DFT results

crystal & space group & system & theory & remark & WF [eV] & lab value \\
\hline
BiSb$_{3}$S$_{3}$Te$_{3}$ & - & Sn$_{Sb}$ (site 2 of 3) in a sheet, 1 in 6 & r2SCAN meta-GGA & doubtful & 5.04 & - \\
PdSn & Pnma & (001) surface, 9.4 Å film & DFT (PBE) & - & 4.21 & - \\
RuTiGe(001) surface & P4/nmm & 12.1 Å film & DFT (PBE) & - & 3.84 & - \\
CaF2-type nickel disilicide(110) surface & - & 5.8 Å film & r2SCAN meta-GGA & - & 5.06 & NiSi2 (Fm-3m): work function = 5.03 eV \\
CdPd$_{2}$La$_{2}$(101) surface & P4/mbm & 7.0 Å film & DFT (PBEsol) & - & 3.03 & - \\
SnTiS$_{2}$Se$_{2}$ & - & two-dimensional crystal & DFT (PBE) & doubtful & 5.82 & - \\
Pt$_{4}$Se$_{7}$Te & - & Sb$_{Se}$ (site 6 of 7) in a sheet, 14.3% Sb & DFT (PBEsol) & doubtful & 5.25 & - \\
nickel chromate & C2/m & two-dimensional crystal, 2 layers & PBE+D3(BJ) & - & 7.30 & - \\
WNbS$_{2}$Se$_{2}$ & Pm & two-dimensional crystal, 2 layers & DFT-LDA & - & 5.84 & - \\
V$_{4}$Ta & - & film, in (110) orientation,, about 8 Å thick ({321} on the underlying cubic axes), with Nb for the outermost V & DFT (PBEsol) & - & 4.05 & - \\
WSn2 & P6222 & (0001) surface, 10.0 Å film & HSE06 hybrid DFT & - & 4.09 & - \\
SnInAu(110) surface & I4mm & 9.3 Å film & DFT (PBE) & - & 4.13 & - \\